{"formula": "Ba3Ga10GeO20", "sg": "#12", "xc": "r2SCAN", "ion-clamped dielectric constant": 3.44, "ionic contribution to the dielectric constant": 9.22, "index of refraction (n)": 1.85, "refractive index anisotropy (Δn)": 0.029, "sub-bandgap reflectance": 0.089, "electronic dipole polarizability [Å³ per formula unit]": 48.4}
{"formula": "VB2O4", "sg": "#15", "xc": "r2SCAN+U and HSE06", "frequency of the strongest IR mode [cm^-1]": 1007, "IR intensity of the most intense mode [km/mol]": 1860, "summed IR intensity ΣI_IR [km/mol]": 6224, "max. polar LO freq. [cm^-1]": 1220}
{"formula": "Nd3UO6Cl3", "sg": "P63/m", "case": "at 300 K", "xc": "r2SCAN", "wavenumber below which modes carry 50% of the heat in a polycrystal with 100 nm grains [cm^-1]": 58, "wavenumber below which modes carry 90% of the heat in a polycrystal with 100 nm grains [cm^-1]": 424}
{"formula": "KSmTe2", "sg": "R-3m", "xc": "r2SCAN+rVV10", "average frequency weighted by the K partial VDOS [cm^-1]": 114, "average frequency weighted by the Sm partial VDOS [cm^-1]": 95, "average frequency weighted by the Te partial VDOS [cm^-1]": 94}
{"formula": "HfCuGe2 (hafnium copper germanide)", "sg": "#129", "xc": "PBEsol with spin–orbit coupling", "ω_p [eV]": 4.7, "rms Fermi velocity [×10⁶ m/s]": 0.57, "spin-summed Fermi-level DOS [per eV per atom]": 0.41, "electron–phonon coupling constant λ": 0.42, "λ_tr": 0.42, "phonon energy at which the cumulative transport electron-phonon coupling reaches half its total [meV]": 17}
{"formula": "Cs4U(SCN)8", "sg": "#85", "xc": "r2SCAN+rVV10", "average on-site IFC (Cs) [N/m]": 25, "average on-site IFC (U) [N/m]": 280, "average on-site IFC (C) [N/m]": 750, "average on-site IFC (N) [N/m]": 589, "average on-site IFC (S) [N/m]": 225}
{"formula": "FeZr2S4 (iron zirconium sulfide)", "sg": "#8", "xc": "r2SCAN", "average frequency weighted by the Fe partial VDOS [cm^-1]": 197, "average frequency weighted by the Zr partial VDOS [cm^-1]": 158, "average frequency weighted by the S partial VDOS [cm^-1]": 269}
{"formula": "Ag2ZnSiS4", "sg": "#7", "xc": "r2SCAN", "ion-clamped dielectric constant": 5.82, "ionic contribution to the dielectric constant": 2.73, "index of refraction (n)": 2.41, "refractive index anisotropy (Δn)": 0.066, "sub-bandgap reflectance": 0.171, "electronic dipole polarizability [Å³ per formula unit]": 24.5}
{"formula": "LaI3", "sg": "Cmcm", "xc": "r2SCAN+rVV10 and r2SCAN", "frequency of the strongest IR mode [cm^-1]": 110, "IR intensity of the most intense mode [km/mol]": 214, "summed IR intensity ΣI_IR [km/mol]": 442, "max. polar LO freq. [cm^-1]": 160}
{"formula": "AgCd2InS4 (silver cadmium indium sulfide)", "sg": "#121", "xc": "r2SCAN+rVV10", "orientation-averaged linear expansion coefficient α(300 K) [ppm/K]": 3.1, "mean α_L (300–1000 K) [ppm/K]": 3.8, "fully quasi-harmonic thermal expansion coefficient at room temperature [ppm/K]": 3.2, "mode-averaged Grüneisen parameter ⟨γ⟩ at room temperature": 0.37, "thermal pressure slope α_V·K_T at room temperature [MPa/K]": 0.58, "zero-point lattice expansion ΔV/V [% of volume]": 0.42}
{"formula": "BaGa2SiSe6", "sg": "#1", "case": "at 600 K", "xc": "r2SCAN+rVV10", "lattice contribution to the thermal conductivity along a within one grain of size 100 nm [W/(m·K)]": 0.44, "lattice thermal conductivity κ_L of an individual 100 nm crystallite along the b axis [W/(m·K)]": 0.49, "single-grain lattice thermal conductivity κ_l (c axis, 100 nm grain) [W/(m·K)]": 0.45}
{"formula": "Li2CuAs (lithium copper arsenide)", "sg": "#194", "xc": "HSE06 with spin–orbit coupling", "σ/τ (undoped, 300 K) [×10¹⁸ per Ω m s]": 40, "σ/τ (undoped, 600 K) [×10¹⁸ per Ω m s]": 44, "σ/τ (undoped, 900 K) [×10¹⁸ per Ω m s]": 50}
{"formula": "Rb2Pt(IO3)6", "sg": "#148", "xc": "r2SCAN", "high-frequency edge of the phonon DOS [cm^-1]": 833, "highest zone-center longitudinal optical phonon frequency [cm^-1]": 833, "first moment of the normalized phonon density of states [cm^-1]": 331, "Debye temperature from the first moment of the phonon density of states [K]": 635, "largest phonon DOS gap [cm^-1]": 92, "zero-point energy (ZPE) [meV per atom]": 61.5}
{"formula": "AgAlSiTe4", "sg": "#82", "case": "CB electrons", "xc": "HSE06 with spin–orbit coupling", "absolute Seebeck coefficient S(T = 300 K) at doping level N = 1e+18 cm⁻³ [uV/K]": -396, "absolute Seebeck coefficient S(T = 300 K) at doping level N = 1e+19 cm⁻³ [uV/K]": -206, "absolute Seebeck coefficient S(T = 300 K) at doping level N = 1e+20 cm⁻³ [uV/K]": -67}
{"formula": "Ag2PdF4", "sg": "I4/mmm", "xc": "r2SCAN", "average frequency weighted by the Ag partial VDOS [cm^-1]": 77, "average frequency weighted by the Pd partial VDOS [cm^-1]": 178, "average frequency weighted by the F partial VDOS [cm^-1]": 264}
{"formula": "HfV2F8 (hafnium vanadium fluoride)", "sg": "#12", "xc": "r2SCAN+U", "remark": "without LO-TO splitting", "top zone-centre optical mode [cm^-1]": 629}
{"formula": "Ho(SeO3)Cl", "sg": "#62", "xc": "r2SCAN", "hole Fröhlich coupling constant": 7.06, "average longitudinal optical (LO) phonon energy [meV]": 44}
{"formula": "LiLuSiO4", "sg": "#62", "xc": "r2SCAN", "r.m.s. amplitude of vibration of lithium parallel to the a axis at 298 K [angstrom]": 0.150, "rms displacement u_rms of Li along [010] at T = 298 K [angstrom]": 0.154, "root mean square atomic displacement (Li, ∥ c, 298 K) [angstrom]": 0.161, "r.m.s. amplitude of vibration of lutetium parallel to the a axis at 298 K [angstrom]": 0.068, "rms displacement u_rms of Lu along [010] at T = 298 K [angstrom]": 0.064, "root mean square atomic displacement (Lu, ∥ c, 298 K) [angstrom]": 0.070}
{"formula": "BaSi (barium silicide)", "sg": "#63", "xc": "r2SCAN with spin–orbit coupling", "remark": "The undoped crystal's own electrons and holes change the coefficient by 10 μV/K or more up to 10²⁰ per cm³ at 300 K, up to 10²⁰ at 600 K and up to 10²¹ at 900 K, and the second set's often at heavier doping and lower temperature too. Those values, of which some even have their sign reversed, hang on the overlap, and on giving electrons and holes the same relaxation time. r2SCAN can close a real gap. HSE06 gives these bands no gap", "conductivity-to-relaxation-time ratio (undoped, a direction, 300 K) [×10¹⁸ per Ω m s]": 34, "conductivity-to-relaxation-time ratio (undoped, a direction, 600 K) [×10¹⁸ per Ω m s]": 37, "conductivity-to-relaxation-time ratio (undoped, a direction, 900 K) [×10¹⁸ per Ω m s]": 41, "σ_bb/τ at zero doping and T = 300 K [×10¹⁸ per Ω m s]": 24, "σ_bb/τ at zero doping and T = 600 K [×10¹⁸ per Ω m s]": 25, "σ_bb/τ at zero doping and T = 900 K [×10¹⁸ per Ω m s]": 27}
{"formula": "Hf2TiPt4Sb4 (hafnium titanium platinum antimonide)", "sg": "#121", "case": "at 300 K", "xc": "r2SCAN", "lattice thermal conductivity along the a axis [W/(m·K)]": 11, "phonon thermal conductivity along b [W/(m·K)]": 11, "phonon thermal conductivity parallel to c [W/(m·K)]": 9.6}
{"formula": "CaLaMnCrO6", "sg": "#7", "xc": "r2SCAN+U and HSE06", "maximum longitudinal piezoelectric coefficient e_33* [C/m²]": 0.28, "piezoelectric coefficient d_33 maximized over crystal orientation [pC/N]": 1.6, "maximum piezoelectric strain constant in shear [pC/N]": 2.2, "absolute value of the hydrostatic piezoelectric charge coefficient [pC/N]": 0.3, "largest longitudinal piezoelectric voltage constant [mV m/N]": 8.2, "largest squared thickness coupling factor [%]": 0.1}
{"formula": "MgZnSe2", "sg": "Pna21", "xc": "r2SCAN+rVV10", "average frequency weighted by the Mg partial VDOS [cm^-1]": 252, "average frequency weighted by the Zn partial VDOS [cm^-1]": 145, "average frequency weighted by the Se partial VDOS [cm^-1]": 148}
{"formula": "GaGeS", "sg": "#166", "xc": "r2SCAN with spin–orbit coupling", "remark": "The undoped crystal's own electrons and holes change the coefficient by 10 μV/K or more up to 10¹⁸ per cm³ at 600 K and up to 10¹⁹ at 900 K, and the second set's often at heavier doping and lower temperature too. Those values, of which some even have their sign reversed, hang on the gap, and on giving electrons and holes the same relaxation time. r2SCAN usually makes a gap too narrow. HSE06 gives these bands a gap of 0.67 eV", "σ/τ (undoped, 300 K) [×10¹⁸ per Ω m s]": 0.0023, "σ/τ (undoped, 600 K) [×10¹⁸ per Ω m s]": 0.13, "σ/τ (undoped, 900 K) [×10¹⁸ per Ω m s]": 0.60}
{"formula": "Zr8C3N2", "sg": "#12", "case": "C 1s core level", "xc": "HSE06", "electron binding energy with the Fermi level taken as zero [eV]": 281.81}